HfZrCSi (P4/mmm), (110) surface, 7.5 Å film | DFT (PBEsol) | specific surface energy: 1.14 J/m^2
CdZn3S3Se (Pma2, #28), neutral Zn vacancy (next to 2 S and 2 Se), periodic cell with 32 atoms | HSE12s | calculated max. energy gap near EF: 2.124 eV | calculated HOMO-LUMO energy gap ΔEHL: 0.000 eV | largest local spin magnetic moment μ_spin: 0.386 μB
Pd6SnSb2 (P-62m, #189) | DFT (PBEsol) | bulk modulus B0: 155 GPa
chalcopyrite CdGeAs2 (I-42d), Pb substituting for Cd, 1 in 8 | HSE06 hybrid DFT (remark: doubtful: it includes the strain energy of another functional's geometry) | ΔE_sub: 1.70 eV
LiNi2P2 (I4/mmm, #139) | r2SCAN+rVV10 | electronic density of states near the Fermi level (within about 0.4 eV): 0.488 states/eV per atom
Rh2Ni3 (001) (Immm, #71), film thickness 19.2 Å | r2SCAN+rVV10 | net magnetic moment μ: 0.94 μB per atom
NbRu5NiAl5 (I-4m2), neutral N interstitial, 24-atom cell | r2SCAN meta-GGA | electronic density of states near the Fermi level (within about 0.4 eV): 0.228 states/eV per atom
FeCoPd2 (I4/mmm), (100) surface, 3.7 Å film | HSE06 hybrid DFT (remark: doubtful: the cells may be in different spin or electronic states, so their differences needn't come from the stated change) | electronic density of states near the Fermi level (within about 0.2 eV): 0.312 states/eV per atom | near-EF spin polarization: -19.68 %
L12 TiPd3 (Pm-3m) | PBEsol+DMFT | maximum PM-phase persistent d-shell moment: 0.221 μB | largest instantaneous d-shell magnetic moment: 1.602 μB
Ca4Sb2S (I-42d, #122), neutral H at an interstitial site, periodic cell with 28 atoms | HSE06 hybrid DFT | calculated max. energy gap near EF: 1.668 eV | calculated HOMO-LUMO energy gap ΔEHL: 0.000 eV
LaRh6In5 (Cmmm, #65), neutral Rh vacancy (13-fold site), 36-site supercell, all Δμ = 0 relative to the elemental phases | PET-OMAD-S (machine-learned potential) | formation energy E_f: 0.38 eV
VCr5Pd2 (P-4m2, #115) | DFT (PBEsol) | ΔHf: 0.14 eV atom⁻¹
YPd2Si (10-10) (P6_3/mmc, #194), film thickness 7.3 Å | HISS (remark: doubtful: it includes the strain energy of another functional's geometry) | specific surface energy: 1.74 J/m^2
LaNiCu2 (R3m, #160), neutral Cu vacancy (10-fold site), periodic cell with 32 atoms | r2SCAN meta-GGA | electronic density of states near the Fermi level (within about 0.4 eV): 0.573 states/eV per atom
Sr2TiRuO6 (Fm-3m), neutral Sr vacancy, 40-atom cell | r2SCAN meta-GGA | electronic density of states near the Fermi level (within about 0.4 eV): 0.142 states/eV per atom | near-EF spin polarization: -90.23 % | total spin moment ms of the cell: 10 μB | largest local spin magnetic moment μ_spin: 1.488 μB
CsSrCl3 (cesium strontium chloride) (P4/mbm, #127) | BLYP | ΔHf: -2.62 eV atom⁻¹